Computed values

## melt-quenched amorphous InGaZnO4 (quench rate 270 K/ps), O atom (bonded to 2 In, 1 Ga and 1 Zn; 2.78 Å from the defect) at an O vacancy holding one H (charge -1; as H on metal; the missing O was bonded to 1 In and 3 Zn; nearest metals In at 1.6 Å, In at 1.8 Å, Zn at 2.0 Å, Zn at 3.6 Å and In at 3.9 Å)
LAK on r²SCAN geometries results
remark: such values missed their lab check; a learned potential made the glass; metals trap two of the electrons, and in HSE06 such forms are almost never as stable as charge +1; includes a lasting rearrangement of the glass; the sign means little, as η is near 1
¹⁷O QCC (C_Q): 3.33 MHz

## amorphous mixed oxide of indium, gallium and zinc in the atomic proportions 5:1:3, O atom (bonded to 1 Ga and 2 Zn at 1.86 to 1.94 Å), defect-free quenched configuration #2
LAK on r²SCAN geometries results
remark: such values missed their lab check; a learned potential made the glass
¹⁷O QCC (C_Q): 4.78 MHz

## amorphous mixed oxide of indium, gallium and zinc in the atomic proportions 2:1:1, O atom (bonded to 2 In and 2 Zn; 2.63 Å from the defect) at an O vacancy holding one H (charge -1; as H on metal; the missing O was bonded to 3 In and 1 Zn; nearest metals In at 2.0 Å, In at 2.1 Å, Zn at 2.3 Å, In at 2.5 Å and Zn at 3.3 Å)
DFT (r2SCAN) results
remark: such values missed their lab check; a learned potential made the glass; it may ionize in a larger cell; metals trap two of the electrons, and in HSE06 such forms are almost never as stable as charge +1; includes a lasting rearrangement of the glass
¹⁷O QCC (C_Q): -1.55 MHz
η_Q: 0.81

## amorphous mixed oxide of indium, gallium and zinc in the atomic proportions 5:1:6, O atom (bonded to 1 In and 3 Zn; 3.16 Å from the defect) at interstitial H (charge -1; as H on metal; nearest metals Zn at 1.6 Å, In at 2.0 Å, Zn at 3.0 Å, Ga at 3.1 Å and Zn at 3.2 Å)
LAK on r²SCAN geometries results
remark: such values missed their lab check; a learned potential made the glass; usually not the lowest form at this charge
¹⁷O QCC (C_Q): 2.11 MHz